Simulation summary

crystal & space group & case & functional & remark & result \\
\hline
AlGa₂Sb₃ & I4̄m2 & magnesium substitutional on gallium (Mg_{Ga}) & r2SCAN+rVV10 with HSE06 band edges & - & transition level above valence band (0/-1) 0.02 eV; transition level below conduction band (0/-1) 1.16 eV \\
antifluorite dimagnesium carbide & - & carbon vacancy (V_{C}) & HSE & further charges may be stable & transition level above valence band (+2/+1) 1.33 eV; transition level below conduction band (+2/+1) 0.07 eV; transition level above valence band (+1/0) 1.38 eV; transition level below conduction band (+1/0) 0.02 eV \\
2H-WS2 & P63/mmc & Fe on W's site & r2SCAN+rVV10 with HSE06 band edges & - & transition level above valence band (+1/0) 0.21 eV; transition level below conduction band (+1/0) 1.37 eV; transition level above valence band (0/-1) 0.56 eV; transition level below conduction band (0/-1) 1.01 eV; transition level above valence band (-1/-2) 1.34 eV; transition level below conduction band (-1/-2) 0.23 eV \\
germanium disulfide (GeS₂) & I4̄2d & germanium vacancy (V_{Ge}) & HSE & further charges may be stable & transition level above valence band (+2/0) 0.86 eV; transition level below conduction band (+2/0) 2.84 eV; transition level above valence band (0/-2) 2.50 eV; transition level below conduction band (0/-2) 1.20 eV \\
SnMgAsP & I2₁2₁2₁ & magnesium antisite on the tin site (Mg_{Sn}) & HSE & further charges may be stable & transition level above valence band (-1/-2) 0.67 eV; transition level below conduction band (-1/-2) 1.04 eV \\
LiB₁₃C₂ & Imma & phosphorus substitutional on carbon (P_{C}) & r2SCAN with HSE06 band edges & - & transition level above valence band (+1/0) 1.46 eV; transition level below conduction band (+1/0) 1.93 eV; transition level above valence band (0/-1) 1.69 eV; transition level below conduction band (0/-1) 1.70 eV \\
RbYS2 & R-3m & Zr on Y's site & r2SCAN+rVV10 with HSE06 band edges & further charges may be stable & transition level above valence band (+1/0) 2.51 eV; transition level below conduction band (+1/0) 0.76 eV \\
MgGe₂O₅ & P1̄ & chromium substitutional on magnesium (Cr_{Mg}) & HSE & further charges may be stable & transition level above valence band (+3/+2) 0.11 eV; transition level below conduction band (+3/+2) 4.55 eV; transition level above valence band (+2/+1) 0.18 eV; transition level below conduction band (+2/+1) 4.48 eV; transition level above valence band (+1/0) 3.62 eV; transition level below conduction band (+1/0) 1.04 eV \\